Simulation summary

At the r2SCAN+rVV10 level, a Si atom (in H8NSi3; bonded to 3 H and N; Si-N 1.75 Å) of reacted trisilylamine (split into H8NSi3 (on Ge) and H (on Ge)) on unpassivated germanium (100) in the p(2×2) tilted-dimer structure (coverage 0.78 per nm²) (remark: other products may be lower) shows a shortest bond length Si-H of 1.48 Å, a longest bond length Si-H of 1.49 Å and a height above the adsorbate-free surface's top heavy atom of 1.8 Å.

At the DFT-r2SCAN level, an In atom (bonded to 6 O; 3.59 Å from the defect) at interstitial H (charge -1; as a hydroxyl; nearest metals Ga at 2.4 Å, Zn at 2.7 Å, Ga at 2.8 Å, Zn at 2.8 Å and Zn at 3.0 Å) in non-crystalline In–Ga–Zn oxide with [In]:[Ga]:[Zn] = 3:1:1 (remark: such values missed their lab check, which had only other elements; a learned potential made the glass; it may ionize in a larger cell; metals trap two of the electrons, and in HSE06 such forms are almost never as stable as charge +1; includes a lasting rearrangement of the glass; the sign means little, as η is near 1) shows a quadrupole coupling C_Q of ¹¹⁵In of -166 MHz and a field-gradient asymmetry η of 0.92.

According to r2SCAN with semicore states, an O atom (bonded to 3 In at 2.03 to 2.19 Å) in amorphous In-Ga-Zn oxide (In:Ga:Zn = 10:1:1) (defect-free, quenched sample 3) (remark: such values missed their lab check; a learned potential made the glass) has a quadrupole coupling C_Q of ¹⁷O of 3.44 MHz.

According to DFT-r2SCAN, N at the O position in hexagonal La$_2$O$_3$ in P$\bar{3}$m1 (in its lowest form at each charge) (remark: not checked against measurements) has a relaxation volume (charge 0) of 3.4 Å³.